A (110) slab of LaYRuCu (about 7 Å thick, with gold in place of the outermost copper) was studied in rMS-RPBEl, where its work function Φ equals 3.07 eV.
Within HSE, the (100) surface of YTe2 (P4/nmm) (15.3 Å film) is found to have a work function Φ of 5.01 eV.
Within optB88-vdW, a Zr$_{2}$AlSi$_{2}$(010) slab (C2/c) (5.2 Å thick film) (remark: doubtful: the k-mesh, or the interpolation on it, may be too coarse) is found to have a work function Φ of 3.74 eV.
Within r²SCAN, the (110) surface of IrRh3 (Pmmm) (10.9 Å film) is found to have a work function Φ of 5.26 eV.
Within GGA-PBEsol, a Cr$_{2}$Rh$_{2}$C(10-11) slab (R-3m) (9.3 Å thick film) is found to have a work function Φ of 4.71 eV.
an Y$_{2}$Co$_{2}$Ga(100) slab (Cmmm) (7.4 Å thick film) was studied in HSE (remark: doubtful), where its work function Φ equals 3.35 eV.
The (100) surface of Hf2TaNbGe2 (Immm) (3.8 Å film) was studied in r2SCAN+SOC, where its work function Φ equals 3.93 eV.
Within GGA-PBEsol, an AuInSb(11-20) slab (P3m1) (12.2 Å thick film) is found to have a work function Φ of 4.48 eV.
Within SOGGA, a TiWMoAl(110) slab (F-43m) (6.6 Å thick film) is found to have a work function Φ of 4.55 eV.
a K$_{2}$Pd$_{3}$Se$_{4}$(110) slab (Fmmm) (8.2 Å thick film) was studied in HISS, where its work function Φ equals 4.97 eV.
Within GGA-PBEsol, a MoSi2-type OsAl$_{2}$(001) slab (8.3 Å thick film) is found to have a work function Φ of 3.18 eV.
a Ca$_{4}$Ag$_{2}$InGa(11-20) slab (R-3m) (7.8 Å thick film) was studied in HSE, where its work function Φ equals 3.34 eV.
Within HSE, a ZrWGe(100) slab (Pnma) (14.0 Å thick film) is found to have a work function Φ of 3.03 eV.
A 2D sheet of WOF$_{3}$ (Cmcm) (2-layer) was studied in MS-PBEl, where its work function Φ equals 5.45 eV.
a CrNi$_{5}$(110) slab (P4/mmm) (8.6 Å thick film) was studied in HSE12 (remark: doubtful), where its work function Φ equals 4.02 eV.
Within HISS, a MnFe$_{2}$Co(11-20) slab (P-6m2) (4.9 Å thick film) (remark: doubtful) is found to have a work function Φ of 3.88 eV.